Calculated properties

* cubic Nb6ReAl in Pm-3: PET-MAD-S 1.6 (machine-learned potential) volume per atom 17.4 Å^3/atom
* CdSnZn2Te4 in I-4, +0.75% uniaxial strain along [001]: DFT (PBEsol) lowest ω_opt(Γ) (< 0 if imaginary) 24.73 cm^-1
* hexagonal Zr3O in P6_322: r2SCAN+rVV10 formation energy -1.56 eV atom⁻¹
* cubic YZrZn2 in Fm-3m: DFT (PBEsol) (remark: without LO-TO splitting) highest-frequency Γ mode without LO–TO splitting 192 cm^-1